1. Si(100)(2×1) with two H atoms per dimer (one on each Si), etch step (*Si)2(*SiH)Si(NH2) + H2O(g) → (*Si)2Si(NH2)(OH) + *SiH2 (H2O breaking the Si-Si dimer bond), in-plane cell area of 1.18 nm²: r2SCAN+rVV10 (remark: not checked against measurements) adsorption energy before reaction (negative if bound) -0.36 eV, reaction energy (from the separated reactants to the product) -1.04 eV
2. low-cristobalite SiO2(101) surface with 4.9 F per 100 Å², etch step (*O)3SiF + FNO(g) → (*O)2SiF2 + *ONO (FNO breaking the Si-O back bond), in-plane cell area of 1.63 nm²: HSE06-D3(BJ)//r2SCAN+rVV10 (remark: not checked against measurements) adsorption energy before reaction (negative if bound) -0.17 eV, reaction energy (from the separated reactants to the product) 0.44 eV, reaction energy (from the separated reactants to the product, at the best site found) 0.37 eV